orthorhombic La5BiSb4 (lanthanum bismuth antimonide) (Immm) by r²SCAN+rVV10 → nearest neighbours (La–Sb) 3.26 Å, nearest neighbours (La–Bi) 3.27 Å
rhombohedral CaGeTe2 (R-3m) by r²SCAN+rVV10 shifted to the HSE06 gap → refractive index at long wavelengths 3.45, electronic permittivity 11.9, refractive index at 589 nm 4.50, birefringence at long wavelengths 0.190, birefringence at 589 nm 0.726, onset of direct absorption at 1 per μm 2.10 eV